SnPtS$_{4}$, 2D form
functional: rev-vdW-DF2
electron affinity: 5.07 eV

rhombohedral Al$_{2}$PAs(11-20) slab in R3m, No. 160, 5.9 Å film
functional: r²SCAN
electron affinity: 5.12 eV

tetragonal LaSi$_{2}$TaO$_{8}$(100) slab in I-4m2, No. 119, 10.3 Å film
functional: r²SCAN
electron affinity: 3.75 eV

monoclinic CSi$_{2}$N$_{4}$(010) slab in P2$_{1}$/m, No. 11, 6.9 Å film
functional: r²SCAN
remark: doubtful: the cell isn't fully relaxed
electron affinity: 4.11 eV

monoclinic InNbP$_{2}$Br$_{2}$ in Pm, No. 6, 2D form, 1 layer
functional: LDA
electron affinity: 5.68 eV

KLi2PS4 in I-42m, (100) surface, 16.3 Å film
functional: PBE
electron affinity: 3.41 eV

trigonal BaAlSiH(11-20) slab in P3m1, No. 156, 10.8 Å film
functional: PBE
electron affinity: 3.21 eV

rhombohedral InBP$_{2}$(11-20) slab in R3m, No. 160, 5.4 Å film
functional: optB88-vdW
electron affinity: 4.27 eV

wurtzite GaP(10-10) slab in P6$_{3}$mc, No. 186, 13.4 Å film
functional: revPBE
electron affinity: 3.75 eV
observed: GaP (cubic, F-43m): electron affinity 4 eV

monoclinic CuTe$_{2}$Cl in P2$_{1}$/c, No. 14, 2D form, 2 layers
functional: PBE+D3(BJ)
electron affinity: 4.43 eV

WS2, neutral S vacancy in a sheet, 36-atom cell
functional: HSE06@PBE
electron affinity: 4.02 eV

alpha-Sn(001) slab, 10.0 Å film, hydrogen-capped
functional: revPBE
electron affinity: 4.38 eV